DFT results

EAM (force field) gives TaMo$_4$W (Amm2) a shear modulus (Hill average) of 116.7 GPa, a Young's modulus (Hill average) of 305.4 GPa, a highest zone-centre vibration of the computed cell of 253.4 cm⁻¹, an energy of mixing from Ta5W and Mo5W in the Cmmm structure of -39.43 meV/atom, a Poisson's ratio (Hill average) of 0.309 and a longitudinal speed of sound in a polycrystal of 5.717 km/s.

r²SCAN gives Al$_5$N$_2$PAs$_2$ (R3m) a volume of 17 Å³/atom.

optB88-vdW gives Sn$_2$PbSi (I$\bar{4}$2d) (uniaxial [110] strain of +2%) a volume of 34 Å³/atom.

HSEsol gives Al$_5$Sb$_3$As$_2$ (Cm) (under biaxial strain of +0.75% in the (001) plane) a calculated smallest direct gap of 1.914 eV.

HSE06 predicts that Cr$_3$W$_5$ (Im$\bar{3}$m) has a volume of 14 Å³/atom.

HISS gives Au$_2$HgSiTe$_4$ (I$\bar{4}$2m) a calculated smallest direct gap of 0.327 eV and a hole mass (harmonic mean over directions) of 0.081 m_e.

HSE06 predicts that barium aluminum tantalate (Fm$\bar{3}$m) has an energy of formation of -3.1 eV/atom.

r²SCAN predicts that In2TlAl2Sb5 (Imm2) (remark: doubtful: the gap is so narrow that the bands may be inverted) has a mean electron mass of 0.02 m_e.

vdW-DF3-opt1 gives Zr$_2$Co$_3$Al (R$\bar{3}$m) a volume of 14 Å³/atom.

PBEsol gives Y$_4$AgGa (P4/mmm) a volume of 26 Å³/atom.

BEEF-vdW predicts that Ti$_4$NbMo$_3$C$_4$ (R3m) has a volume of 13 Å³/atom.

PBEsol+D3 gives Cs$_2$GeCl$_5$Br (I4mm) a hole mass (harmonic mean over directions) of 1.111 m_e, a shear modulus (Hill average) of 9.63 GPa, a Young's modulus (Hill average) of 24.71 GPa, an elastic constant C11 of 31.78 GPa and an elastic constant C12 of 9.60 GPa.

PBEsol+SOC predicts that Tl3ClBr2 (P-3m1) has a bulk modulus of 22 GPa.

Hartree-Fock gives Hg$_4$ZnS$_5$ (I$\bar{4}$m2) (uniaxial [100] strain of -0.5%) an energy relative to the unstrained cell of 0.128 meV/atom and a uniaxial stress, positive in tension of -0.309 GPa.

r²SCAN gives TaCo$_2$In (Fm$\bar{3}$m) (using the TaRu$_2$In cell parameters) a mean distance to the nearest neighbour of 2.741 Å and a mean distance from the Co site to its 8 nearest neighbours of 2.741 Å.

LDA predicts that PtRhIn$_2$ (P4/mmm) has a density of states within about 0.2 eV of the Fermi level of 0.444 states/eV per atom.

PET-OMat-S (machine-learned potential) predicts that PbSnSSe (P2/m) (uniaxial [100] strain of -0.5%) has a volume of 27 Å³/atom.

SevenNet-l3i5 (machine-learned potential) gives CoPt$_2$Pd$_2$ (I4mm) (remark: without LO-TO splitting) a top optical phonon of 236 cm-1.

r2SCAN+rVV10 gives La$_2$AsSb (P4/mmm) an energy of formation of -1.6 eV/atom.

DD-r2SCANH predicts that Cs2OsO2F4 (C2/m) (+2.4% uniaxial strain along [001], other dimensions held) has a calculated band gap of 5.7 eV.

r2SCAN+rVV10 gives BaPb3O4 (I4mm) (+1.5% uniaxial strain along [100]) a calculated band gap of 2.1 eV.

r²SCAN gives IrRhCdGa (F$\bar{4}$3m) a volume of 15 Å³/atom.

PBEsol gives Hf2CrPd (Fm-3m) an elastic constant C44 of 54.85 GPa, a Poisson's ratio (Hill average) of 0.341, a longitudinal speed of sound in a polycrystal of 4.388 km/s, a transverse speed of sound in a polycrystal of 2.158 km/s and an elastic Debye temperature of 282.7 K.

PBEsol predicts that AsGaO$_2$S (P4mm) has a volume of 14 Å³/atom.